At the r2SCAN+rVV10 level, orthorhombic Sr<sub>2</sub>La<sub>2</sub>O<sub>5</sub> (space group Cmcm) shows a hole self-trapping energy of 0.577 eV and a depth of the in-gap state of the self-trapped hole of 1.69 eV. According to r2SCAN+rVV10, triclinic Au(TeO<sub>3</sub>)Br (space group P-1) has a hole self-trapping energy of 0.16 eV and a depth of the in-gap state of the self-trapped hole of 0.62 eV. At the r2SCAN+rVV10 level, tetragonal In<sub>2</sub>SnTe (space group I-42d) (remark: no self-trapped carrier was found) shows a hole self-trapping energy of 0.00 eV. According to r2SCAN, cotunnite-type barium chloride has a hole self-trapping energy of 1.078 eV and a depth of the in-gap state of the self-trapped hole of 2.95 eV. According to r2SCAN+rVV10, MgHg3S4 (space group P-43m) (remark: no self-trapped carrier was found) has a hole self-trapping energy of 0.00 eV. According to r2SCAN+rVV10, rhombohedral carbon dioxide (space group R-3c) has a hole self-trapping energy of 0.119 eV and a depth of the in-gap state of the self-trapped hole of 0.63 eV. At the r2SCAN+rVV10 level, rhombohedral ZnAlSbTe (space group R3m) (remark: no self-trapped carrier was found) shows a hole self-trapping energy of 0.00 eV. At the r2SCAN level, CaMgGe2O6 (space group C2/c) shows a hole self-trapping energy of 0.794 eV and a depth of the in-gap state of the self-trapped hole of 2.04 eV. According to r2SCAN, monoclinic Zn<sub>3</sub>Al<sub>2</sub>Se<sub>6</sub> (space group C2) has a hole self-trapping energy of 0.29 eV and a depth of the in-gap state of the self-trapped hole of 0.99 eV. At the r2SCAN level, Al2GeTe (space group Pna21) (remark: no self-trapped carrier was found) shows a hole self-trapping energy of 0.00 eV. At the r2SCAN level, ZnAl2S4 (space group I-4) shows a hole self-trapping energy of 0.30 eV and a depth of the in-gap state of the self-trapped hole of 1.12 eV. At the r2SCAN level, stannite-type copper magnesium tin sulfide (remark: no self-trapped carrier was found) shows a hole self-trapping energy of 0.00 eV.